According to r2SCAN+rVV10 with HSE06 band edges, a N vacancy (V(N)) in C17H17ClN2O3 (space group P-1) (Wyckoff position 2i (0.46, 0.76, 0.42)) has a number of unpaired electrons in the +1 charge state of 0.00, a number of unpaired electrons in the 0 charge state of 1 and a number of unpaired electrons in the -1 charge state of 0.00. According to r2SCAN with HSE06 band edges, a Mg vacancy (V(Mg)) in Mg3CaSiN4 (space group I41/a) (site (0.02, 0.09, 0.06), multiplicity 16, Wyckoff letter f) (remark: further charges may be stable) has a ZPL position for electron capture by a center of charge -1 of 2.28 eV, a dFC (electron capture, initial charge state -1) of 0.67 eV, an avg. phonon energy (e⁻ capture at q = -1) of 67 meV, a S (Huang–Rhys, lower bound) for e⁻ capture at q = -1 of 10.0, a configuration-coordinate crossing-point barrier for electron capture by the -1 charge state of 0.96 eV and a vertical emission energy for radiative electron capture by the -1 state of 1.60 eV. At the r2SCAN with HSE06 band edges level, Ga on the P site (Ga(P)) in Ga2Sr3P4 (space group C2/c) (8f site at (0.12, 0.32, 0.02), most favorable growth conditions for the defect) shows a charge-state +2 formation energy (EF at the VB maximum) of 1.35 eV, a charge-state +1 formation energy (EF at the VB maximum) of 1.47 eV, a charge-state 0 formation energy (EF at the VB maximum) of 1.83 eV, a charge-state -1 formation energy (EF at the VB maximum) of 2.53 eV and a charge-state -2 formation energy (EF at the VB maximum) of 3.97 eV. According to r2SCAN, RuGd2O6 (space group C2/c) has an E_form of -2.55 eV per atom. According to HSE06, a copper(II) thiocyanate(100) slab (space group P-1) (outermost layer S, subsurface C, from the bulk band edges) has an E_vac − E_VBM of 7.10 eV. According to r2SCAN, an InRu2Y2(011) slab (space group Immm) (outermost layer YRu, subsurface YRu) has a work function of 3.38 eV. According to r2SCAN with HSE06 band edges, O-site S (S(O)) in zirconium pyrophosphate (space group Pnnm) (Wyckoff position 8h (0.2, 0.93, 0.27), at the chemical potential limit most favourable to the defect) (remark: further charges may be stable; The perfect crystal gains by a distortion that a defect or a carrier set off in another calculation, so it is probably unstable at 0 K, and these numbers are for the undistorted form) has a defect formation energy E^f for a mid-gap Fermi level of 0.23 eV. According to r2SCAN with HSE06 band edges, H in an interstitial position (H(i)) in Ag2B2SeS3 (space group C2) (Δμ at the growth limit of lowest defect ΔHf) has a defect formation energy E^f for a mid-gap Fermi level of 1.27 eV.